Simulation summary

Formula	Space group	Theory	Surface energy σ [J/m^2]
Os₃PaB (112̄2) surface	P6̄m2	r2SCAN	2.01